DFT results

r2SCAN meta-GGA run on ordered Hf0.5Ti0.5NbO4 in Pm, external pressure of 2 GPa finished: longest O bond length in the first coordination shell = 2.099 Å, (V − V0)/V0 = -0.835 %
DFT (PBEsol) run on ScCu2GaO4 in P312, +3% biaxial strain in the (0001) plane finished: a = 5.518 Å, cell parameter along the c axis = 11.21 Å, D_calc = 5.154 g/cm^3, nearest-neighbor distance averaged over all atoms = 1.889 Å, min. O–1NN distance = 1.822 Å, longest O bond length in the first coordination shell = 2.149 Å